Task: estimate the RS-DDH result for ScGaN2 (P2/m) (biaxial ε_∥ = +1.2%, (100) plane).
Answer: computed E_g 2.20 eV